When the gas-phase reaction Al(NEt2)3 + NH3 → Al(NH2)(NEt2)2 + HNEt2 is calculated with transition-state theory on ωB97M-V//PBE0-D3(BJ) (remark: not checked against measurements; the saddle lies below the separated products; the reactants first form a complex; the barrier from the reactants' complex may be much higher), the decadic logarithm of the rate per molecule (s⁻¹) at T = 200 °C with 100 Pa of the co-reactant is 4.4, the decadic logarithm of the rate per molecule (s⁻¹) at T = 300 °C with 100 Pa of the co-reactant is 3.9 and the decadic logarithm of the rate per molecule (s⁻¹) at T = 400 °C with 100 Pa of the co-reactant is 3.6.
When the gas-phase reaction SiMe3(OMe) + H2O → SiMe2(OH)(OMe) + CH4 is calculated with transition-state theory on ωB97M-V//PBE0-D3(BJ) (remark: not checked against measurements; the barrier from the reactants' complex may be much higher), the decadic logarithm of the rate per molecule (s⁻¹) at T = 200 °C with 100 Pa of the co-reactant is -17.8, the decadic logarithm of the rate per molecule (s⁻¹) at T = 300 °C with 100 Pa of the co-reactant is -14.3 and the decadic logarithm of the rate per molecule (s⁻¹) at T = 400 °C with 100 Pa of the co-reactant is -11.9.
When the gas-phase reaction TiCp(NMe2)3 + NH3 → TiCp(NH2)(NMe2)2 + HNMe2 is calculated with transition-state theory on CCSD(T)//PBE0-D3(BJ) (remark: not checked against measurements; the barrier from the reactants' complex may be much higher), the decadic logarithm of the rate per molecule (s⁻¹) at T = 200 °C with 100 Pa of the co-reactant is -6.9, the decadic logarithm of the rate per molecule (s⁻¹) at T = 300 °C with 100 Pa of the co-reactant is -5.4 and the decadic logarithm of the rate per molecule (s⁻¹) at T = 400 °C with 100 Pa of the co-reactant is -4.4.
When the gas-phase reaction In(OMe)3 + H2S → In(OMe)2(SH) + MeOH is calculated with transition-state theory on ωB97M(2)//PBE0-D3(BJ) (remark: not checked against measurements; the reactants first form a complex; the barrier from the reactants' complex may be much higher), the decadic logarithm of the rate per molecule (s⁻¹) at T = 300 °C with 100 Pa of the co-reactant is 6.1 and the decadic logarithm of the rate per molecule (s⁻¹) at T = 400 °C with 100 Pa of the co-reactant is 5.6.
We ran transition-state theory on PBE0-D3(BJ) on the gas-phase reaction Rh(acac)(cod) + H2 → RhH(cod) + Hacac (acac: acetylacetonato, cod: 1,5-cyclooctadiene) (remark: not checked against measurements; the saddle lies below the separated products; oxidative addition wasn't searched) and found that its decadic logarithm of the rate per molecule (s⁻¹) at T = 200 °C with 100 Pa of the co-reactant is -6.7, its decadic logarithm of the rate per molecule (s⁻¹) at T = 300 °C with 100 Pa of the co-reactant is -4.6 and its decadic logarithm of the rate per molecule (s⁻¹) at T = 400 °C with 100 Pa of the co-reactant is -3.3.
When the gas-phase reaction MoO2I2 + H2 → MoO2HI + HI is calculated with transition-state theory on ωB97M(2)//ωB97M-V (remark: not checked against measurements), the decadic logarithm of the rate per molecule (s⁻¹) at T = 200 °C with 100 Pa of the co-reactant is -12.8, the decadic logarithm of the rate per molecule (s⁻¹) at T = 300 °C with 100 Pa of the co-reactant is -9.8 and the decadic logarithm of the rate per molecule (s⁻¹) at T = 400 °C with 100 Pa of the co-reactant is -7.7.
When the gas-phase reaction PF3 + NH3 → PF2(NH2) + HF is calculated with transition-state theory on ωB97M(2)//PBE0-D3(BJ) (remark: not checked against measurements; the barrier from the reactants' complex may be much higher), the decadic logarithm of the rate per molecule (s⁻¹) at T = 200 °C with 100 Pa of the co-reactant is -10.1, the decadic logarithm of the rate per molecule (s⁻¹) at T = 300 °C with 100 Pa of the co-reactant is -7.8 and the decadic logarithm of the rate per molecule (s⁻¹) at T = 400 °C with 100 Pa of the co-reactant is -6.2.
We ran transition-state theory on ωB97M(2)//PBE0-D3(BJ) on the gas-phase reaction Sn(tBu)(NMe2)3 + HF → Sn(tBu)F(NMe2)2 + HNMe2 (remark: not checked against measurements; the reactants first form a complex; the barrier from the reactants' complex may be much higher) and found that its decadic logarithm of the rate per molecule (s⁻¹) at T = 400 °C with 100 Pa of the co-reactant is 6.7.
We ran transition-state theory on r2SCAN-D4//PBE0-D3(BJ) on the gas-phase reaction Zr(OiPr)4 + H2O → Zr(OH)(OiPr)3 + iPrOH (remark: not checked against measurements; the saddle lies below the separated products; a structure keeps a stray imaginary mode; the reactants first form a complex; the barrier from the reactants' complex may be much higher) and found that its decadic logarithm of the rate per molecule (s⁻¹) at T = 200 °C with 100 Pa of the co-reactant is 2.4, its decadic logarithm of the rate per molecule (s⁻¹) at T = 300 °C with 100 Pa of the co-reactant is 2.0 and its decadic logarithm of the rate per molecule (s⁻¹) at T = 400 °C with 100 Pa of the co-reactant is 1.8.
We ran transition-state theory on r2SCAN-D4//PBE0-D3(BJ) on the gas-phase reaction HfCl4 + NH3 → HfCl3(NH2) + HCl (remark: not checked against measurements; the saddle lies below the separated products; the barrier from the reactants' complex may be much higher) and found that its decadic logarithm of the rate per molecule (s⁻¹) at T = 200 °C with 100 Pa of the co-reactant is -3.9, its decadic logarithm of the rate per molecule (s⁻¹) at T = 300 °C with 100 Pa of the co-reactant is -2.6 and its decadic logarithm of the rate per molecule (s⁻¹) at T = 400 °C with 100 Pa of the co-reactant is -1.7.
When the gas-phase reaction TaCl5 + H2O → TaCl4(OH) + HCl is calculated with transition-state theory on PBE0-D3(BJ) (remark: not checked against measurements; the barrier from the reactants' complex may be much higher), the decadic logarithm of the rate per molecule (s⁻¹) at T = 200 °C with 100 Pa of the co-reactant is 2.1, the decadic logarithm of the rate per molecule (s⁻¹) at T = 300 °C with 100 Pa of the co-reactant is 2.3 and the decadic logarithm of the rate per molecule (s⁻¹) at T = 400 °C with 100 Pa of the co-reactant is 2.4.
We ran transition-state theory on CCSD(T)//PBE0-D3(BJ) on the gas-phase reaction ScEt3 + NH3 → ScEt2(NH2) + C2H6 (remark: not checked against measurements; the reactants first form a complex; the barrier from the reactants' complex may be much higher; at the collision or kT/h limit) and found that its decadic logarithm of the rate per molecule (s⁻¹) at T = 200 °C with 100 Pa of the co-reactant is 7.0.
When the gas-phase reaction Y(NEt2)3 + NH3 → Y(NH2)(NEt2)2 + HNEt2 is calculated with transition-state theory on PBE0-D3(BJ) (remark: not checked against measurements; the saddle lies below the separated products; the reactants first form a complex; the barrier from the reactants' complex may be much higher; at the collision or kT/h limit), the decadic logarithm of the rate per molecule (s⁻¹) at T = 400 °C with 100 Pa of the co-reactant is 6.9.
When the gas-phase reaction SiPh(OMe)3 + HF → SiPhF(OMe)2 + MeOH is calculated with transition-state theory on CCSD(T)//PBE0-D3(BJ) (remark: not checked against measurements; the barrier from the reactants' complex may be much higher), the decadic logarithm of the rate per molecule (s⁻¹) at T = 200 °C with 100 Pa of the co-reactant is -4.8, the decadic logarithm of the rate per molecule (s⁻¹) at T = 300 °C with 100 Pa of the co-reactant is -3.6 and the decadic logarithm of the rate per molecule (s⁻¹) at T = 400 °C with 100 Pa of the co-reactant is -2.7.
When the gas-phase reaction Ta(NMe2)5 + NH3 → Ta(NH2)(NMe2)4 + HNMe2 is calculated with transition-state theory on ωB97M-V//PBE0-D3(BJ) (remark: not checked against measurements; the barrier from the reactants' complex may be much higher), the decadic logarithm of the rate per molecule (s⁻¹) at T = 200 °C with 100 Pa of the co-reactant is -1.1, the decadic logarithm of the rate per molecule (s⁻¹) at T = 300 °C with 100 Pa of the co-reactant is -0.6 and the decadic logarithm of the rate per molecule (s⁻¹) at T = 400 °C with 100 Pa of the co-reactant is -0.3.
When the gas-phase reaction Te(OMe)2 + H2O → Te(OH)(OMe) + MeOH is calculated with transition-state theory on ωB97M(2)//PBE0-D3(BJ) (remark: not checked against measurements; the barrier from the reactants' complex may be much higher), the decadic logarithm of the rate per molecule (s⁻¹) at T = 200 °C with 100 Pa of the co-reactant is -4.1, the decadic logarithm of the rate per molecule (s⁻¹) at T = 300 °C with 100 Pa of the co-reactant is -3.0 and the decadic logarithm of the rate per molecule (s⁻¹) at T = 400 °C with 100 Pa of the co-reactant is -2.2.
When the gas-phase reaction SiH3(NsBu2) + NH3 → SiH3(NH2) + HNsBu2 is calculated with transition-state theory on CCSD(T)//PBE0-D3(BJ) (remark: not checked against measurements; the barrier from the reactants' complex may be much higher), the decadic logarithm of the rate per molecule (s⁻¹) at T = 200 °C with 100 Pa of the co-reactant is -12.3, the decadic logarithm of the rate per molecule (s⁻¹) at T = 300 °C with 100 Pa of the co-reactant is -9.9 and the decadic logarithm of the rate per molecule (s⁻¹) at T = 400 °C with 100 Pa of the co-reactant is -8.2.
When the gas-phase reaction Y(EtCp)3 + HF → Y(EtCp)2F + EtCpH is calculated with transition-state theory on ωB97M-V//PBE0-D3(BJ) (remark: not checked against measurements; the reactants first form a complex; the barrier from the reactants' complex may be much higher), the decadic logarithm of the rate per molecule (s⁻¹) at T = 200 °C with 100 Pa of the co-reactant is 5.3, the decadic logarithm of the rate per molecule (s⁻¹) at T = 300 °C with 100 Pa of the co-reactant is 4.8 and the decadic logarithm of the rate per molecule (s⁻¹) at T = 400 °C with 100 Pa of the co-reactant is 4.4.
When the gas-phase reaction Ge(OiPr)4 + H2O → Ge(OH)(OiPr)3 + iPrOH is calculated with transition-state theory on ωB97M(2)//PBE0-D3(BJ) (remark: not checked against measurements; the barrier from the reactants' complex may be much higher), the decadic logarithm of the rate per molecule (s⁻¹) at T = 200 °C with 100 Pa of the co-reactant is -5.1, the decadic logarithm of the rate per molecule (s⁻¹) at T = 300 °C with 100 Pa of the co-reactant is -3.9 and the decadic logarithm of the rate per molecule (s⁻¹) at T = 400 °C with 100 Pa of the co-reactant is -3.0.
We ran transition-state theory on r2SCAN-D4//PBE0-D3(BJ) on the gas-phase reaction Ir(thd)(C2H4)2 + H2 → IrH(C2H4)2 + Hthd (thd: 2,2,6,6-tetramethyl-3,5-heptanedionato) (remark: not checked against measurements; the saddle lies below the separated products; oxidative addition wasn't searched) and found that its decadic logarithm of the rate per molecule (s⁻¹) at T = 200 °C with 100 Pa of the co-reactant is -7.9, its decadic logarithm of the rate per molecule (s⁻¹) at T = 300 °C with 100 Pa of the co-reactant is -5.7 and its decadic logarithm of the rate per molecule (s⁻¹) at T = 400 °C with 100 Pa of the co-reactant is -4.2.
When the gas-phase reaction B(OMe)3 + H2S → B(OMe)2(SH) + MeOH is calculated with transition-state theory on PBE0-D3(BJ) (remark: not checked against measurements; the barrier from the reactants' complex may be much higher), the decadic logarithm of the rate per molecule (s⁻¹) at T = 200 °C with 100 Pa of the co-reactant is -9.2, the decadic logarithm of the rate per molecule (s⁻¹) at T = 300 °C with 100 Pa of the co-reactant is -7.1 and the decadic logarithm of the rate per molecule (s⁻¹) at T = 400 °C with 100 Pa of the co-reactant is -5.6.
We ran transition-state theory on PBE0-D3(BJ)//ωB97M-V on the gas-phase reaction Ge(acac)2 + H2O → Ge(OH)(acac) + Hacac (acac: acetylacetonato) (remark: not checked against measurements; the barrier from the reactants' complex may be much higher) and found that its decadic logarithm of the rate per molecule (s⁻¹) at T = 200 °C with 100 Pa of the co-reactant is -0.2, its decadic logarithm of the rate per molecule (s⁻¹) at T = 300 °C with 100 Pa of the co-reactant is 0.3 and its decadic logarithm of the rate per molecule (s⁻¹) at T = 400 °C with 100 Pa of the co-reactant is 0.7.
When the gas-phase reaction WO2I2 + NH3 → WO2I(NH2) + HI is calculated with transition-state theory on CCSD(T)//PBE0-D3(BJ) (remark: not checked against measurements; the barrier from the reactants' complex may be much higher), the decadic logarithm of the rate per molecule (s⁻¹) at T = 200 °C with 100 Pa of the co-reactant is -6.2, the decadic logarithm of the rate per molecule (s⁻¹) at T = 300 °C with 100 Pa of the co-reactant is -4.7 and the decadic logarithm of the rate per molecule (s⁻¹) at T = 400 °C with 100 Pa of the co-reactant is -3.6.
When the gas-phase reaction GaMe2(OiPr) + H2O → GaMe2(OH) + iPrOH is calculated with transition-state theory on r2SCAN-D4//PBE0-D3(BJ) (remark: not checked against measurements; the saddle lies below the separated products; the reactants first form a complex; the barrier from the reactants' complex may be much higher; at the collision or kT/h limit), the decadic logarithm of the rate per molecule (s⁻¹) at T = 200 °C with 100 Pa of the co-reactant is 7.0.
When the gas-phase reaction Nb(NEt2)5 + NH3 → Nb(NH2)(NEt2)4 + HNEt2 is calculated with transition-state theory on r2SCAN-D4//PBE0-D3(BJ) (remark: not checked against measurements; the barrier from the reactants' complex may be much higher), the decadic logarithm of the rate per molecule (s⁻¹) at T = 200 °C with 100 Pa of the co-reactant is -2.7, the decadic logarithm of the rate per molecule (s⁻¹) at T = 300 °C with 100 Pa of the co-reactant is -1.8 and the decadic logarithm of the rate per molecule (s⁻¹) at T = 400 °C with 100 Pa of the co-reactant is -1.2.
When the gas-phase reaction SiH3(NiPr2) + H2O → SiH2(NiPr2)(OH) + H2 is calculated with transition-state theory on ωB97M-V//PBE0-D3(BJ) (remark: not checked against measurements; the barrier from the reactants' complex may be much higher), the decadic logarithm of the rate per molecule (s⁻¹) at T = 200 °C with 100 Pa of the co-reactant is -13.1, the decadic logarithm of the rate per molecule (s⁻¹) at T = 300 °C with 100 Pa of the co-reactant is -10.6 and the decadic logarithm of the rate per molecule (s⁻¹) at T = 400 °C with 100 Pa of the co-reactant is -8.7.
We ran transition-state theory on CCSD(T)//PBE0-D3(BJ) on the gas-phase reaction Zn(OtBu)2 + H2S → Zn(OtBu)(SH) + tBuOH (remark: not checked against measurements; the reactants first form a complex; the barrier from the reactants' complex may be much higher) and found that its decadic logarithm of the rate per molecule (s⁻¹) at T = 200 °C with 100 Pa of the co-reactant is 3.4, its decadic logarithm of the rate per molecule (s⁻¹) at T = 300 °C with 100 Pa of the co-reactant is 3.1 and its decadic logarithm of the rate per molecule (s⁻¹) at T = 400 °C with 100 Pa of the co-reactant is 3.0.
When the gas-phase reaction BBr3 + HF → BFBr2 + HBr is calculated with transition-state theory on PBE0-D3(BJ) (remark: not checked against measurements; the barrier from the reactants' complex may be much higher), the decadic logarithm of the rate per molecule (s⁻¹) at T = 200 °C with 100 Pa of the co-reactant is -2.4, the decadic logarithm of the rate per molecule (s⁻¹) at T = 300 °C with 100 Pa of the co-reactant is -1.5 and the decadic logarithm of the rate per molecule (s⁻¹) at T = 400 °C with 100 Pa of the co-reactant is -0.8.
When the gas-phase reaction As(OtBu)3 + NH3 → As(NH2)(OtBu)2 + tBuOH is calculated with transition-state theory on PBE0-D3(BJ) (remark: not checked against measurements; the barrier from the reactants' complex may be much higher), the decadic logarithm of the rate per molecule (s⁻¹) at T = 200 °C with 100 Pa of the co-reactant is -14.0, the decadic logarithm of the rate per molecule (s⁻¹) at T = 300 °C with 100 Pa of the co-reactant is -11.2 and the decadic logarithm of the rate per molecule (s⁻¹) at T = 400 °C with 100 Pa of the co-reactant is -9.2.
When the gas-phase reaction Ta(NtBu)(NEtMe)3 + HF → Ta(NtBu)F(NEtMe)2 + HNEtMe is calculated with transition-state theory on ωB97M-V//PBE0-D3(BJ) (remark: not checked against measurements; the reactants first form a complex; the barrier from the reactants' complex may be much higher), the decadic logarithm of the rate per molecule (s⁻¹) at T = 200 °C with 100 Pa of the co-reactant is 5.5, the decadic logarithm of the rate per molecule (s⁻¹) at T = 300 °C with 100 Pa of the co-reactant is 4.9 and the decadic logarithm of the rate per molecule (s⁻¹) at T = 400 °C with 100 Pa of the co-reactant is 4.5.
When the gas-phase reaction AlMeCl2 + H2O → AlCl2(OH) + CH4 is calculated with transition-state theory on CCSD(T)//PBE0-D3(BJ) (remark: not checked against measurements; the reactants first form a complex; the barrier from the reactants' complex may be much higher), the decadic logarithm of the rate per molecule (s⁻¹) at T = 200 °C with 100 Pa of the co-reactant is 2.9, the decadic logarithm of the rate per molecule (s⁻¹) at T = 300 °C with 100 Pa of the co-reactant is 2.8 and the decadic logarithm of the rate per molecule (s⁻¹) at T = 400 °C with 100 Pa of the co-reactant is 2.8.
We ran transition-state theory on PBE0-D3(BJ) on the gas-phase reaction Hf(OMe)4 + H2S → Hf(OMe)3(SH) + MeOH (remark: not checked against measurements; the saddle lies below the separated products; the barrier from the reactants' complex may be much higher) and found that its decadic logarithm of the rate per molecule (s⁻¹) at T = 200 °C with 100 Pa of the co-reactant is 2.3, its decadic logarithm of the rate per molecule (s⁻¹) at T = 300 °C with 100 Pa of the co-reactant is 2.5 and its decadic logarithm of the rate per molecule (s⁻¹) at T = 400 °C with 100 Pa of the co-reactant is 2.6.